DFT results

1. tetragonal Rb2KTaO8 (I-42m), neutral O vacancy defect (site 2 of 2), 24-atom cell, μi = μi(pure element): GGA-PBEsol formation enthalpy 0.05 eV
2. NaCrSe2, (11-20) slab, around 8 Å in thickness, indices relative to the ordered structure's axes, outermost Na exchanged for Hg: PBEsol+U highest spin moment of any atom 3.527 μB